Simulation summary

When a surface O atom (bonded to 2 Al; 4.9 Å below the adsorbate-free surface's top heavy atom) beside reacted MoF6 (split into F5MoO (with O from the slab, with no bond to the surface) and F (on Al)) on a-Al2O3 with OH coverage of 7.2 nm⁻² (adsorbed at an areal density of 0.90/nm²) is calculated with r²SCAN+rVV10 (remark: one small patch, and a learned potential made the glass; the surface is metastable, as it has a lower form; includes a rearrangement of the slab; other products may be lower), the interatomic distance between bonded O and Al atoms is 1.70 Å.